First-principles data

compound	case	method	remark	adsorption energy for molecular (undissociated) adsorption, negative if favourable [eV]
a-SiO2 (4.1 OH/nm²)	TiBr4 adsorbed on a full inhibitor layer of (dimethylamino)trimethylsilane (bound by SiMe3(NMe2) + H* → SiC3H9* + C2H7N; 2.8 per nm²), 1.45 nm² cell	HSE06-D3(BJ)//r²SCAN+rVV10	not checked against measurements; one patch of a glass that a learned potential made; the slab has a lower form	-0.68
clean Co(0001) surface	MoCl5 adsorbed on a full inhibitor layer of butylphosphonic acid (bound by BuPO3H2 → PC4H10O3* + ½ H2; 5.4 per nm²), 1.47 nm² cell	optB88-vdW//r²SCAN+rVV10	not checked against measurements; the adsorbed precursor is ionized, so this holds only at about one per cell	-1.01
a-HfO2 (6.7 OH/nm²)	diethylzinc adsorbed on a full inhibitor layer of butanethiol (bound by BuSH + OH* → C4H9S* + H2O; 3.3 per nm²), less one molecule per cell,, 1.19 nm² cell	HSE06-D3(BJ)//r²SCAN+rVV10	not checked against measurements; one patch of a glass that a learned potential made	-0.78
bare TiN(100)	dicarbonyl(methylcyclopentadienyl)(nitrosyl)molybdenum adsorbed on a full inhibitor layer of aniline (bound by aniline → C6H6N* + ½ H2; 4.5 per nm²), less one molecule per cell,, 1.78 nm² cell	r²SCAN+rVV10	not checked against measurements; its electronic state is in doubt	-0.74
wurtzite CoO(0001) with 5.7 bridging OH per nm² (a model of cobalt's native oxide), carrying the product of MoOF4 → MoOF3* + F*	H2 adsorbed, 1.40 nm² cell	rev-vdW-DF2//r²SCAN+rVV10	not checked against measurements; the precursor's own reaction is doubtful; this method nearly closes the oxide's gap	-0.09
clean Ru(0001) surface	MoO2Cl2 adsorbed on a full inhibitor layer of butanal (bound by butanal → C4H7O* + ½ H2; 3.8 per nm²), 1.57 nm² cell	r²SCAN+rVV10	not checked against measurements	-1.52
clean Cu(111) surface	HfCl4 adsorbed on a full inhibitor layer of pinacolborane (bound by HBpin → BC6H12O2* + ½ H2; 2.7 per nm²), 1.48 nm² cell	optB88-vdW//r²SCAN+rVV10	not checked against measurements	-0.46
clean W(110) surface	triethylaluminium adsorbed on a full inhibitor layer of aniline (bound by aniline → C6H6N* + ½ H2; 2.7 per nm²), 1.48 nm² cell	rev-vdW-DF2//r²SCAN+rVV10	not checked against measurements	-1.13
clean Mo(110) surface	H2 adsorbed on a full inhibitor layer of HCOOH (bound by HCOOH → CHO2* + ½ H2; 7.2 per nm²), 1.54 nm² cell	RPBE//r²SCAN+rVV10	r2SCAN+rVV10 missed its lab check on layers' densities and losses	0.01
amorphous WO3 with 4.1 OH per nm² (a model of tungsten's native oxide)	bis(ethylbenzene)molybdenum adsorbed, 1.46 nm² cell	HSE06-D3(BJ)//r²SCAN+rVV10	not checked against measurements; an electron probably moves on adsorption; its electronic state is in doubt; one patch of a glass that a learned potential made; the adsorbed molecule is an ion	-1.54
bare NiSi(010) surface, indexed in Pnma with b as the shortest axis	tricarbonyl(2,3-dimethylbutadiene)ruthenium adsorbed, 1.13 nm² cell	r²SCAN+rVV10	not checked against measurements; a lower, reacted state exists; includes a rearrangement of the surface; the slab has a lower form	-2.17
a-Al2O3 (7.2 OH/nm²)	tetrakis(dimethylamido)molybdenum adsorbed on a full inhibitor layer of acetic acid (bound by AcOH + OH* → C2H3O2* + H2O; 5.4 per nm²), 1.11 nm² cell	optB88-vdW//r²SCAN+rVV10	not checked against measurements; one patch of a glass that a learned potential made; the reference layer relaxed to a lower form; the slab has a lower form	-0.83